Computed values

Compound, Space group, Method, Remark, DOS near E_F (about ±0.2 eV) [states/eV per atom]
Mg-Y-Sc-Ir compound MgY4ScIr2, "R-3m, no. 166", optB88-vdW, -, 0.810
zinc oxide (ZnO), "P4/nmm, no. 129", r2SCAN+rVV10, doubtful, 0.025
SbGe2BiSe5, "P3m1, no. 156", DFT (LDA), -, 0.130
titanium tantalum silicide (Ti3TaSi4), "Pmmm, no. 47", TPSS, -, 0.570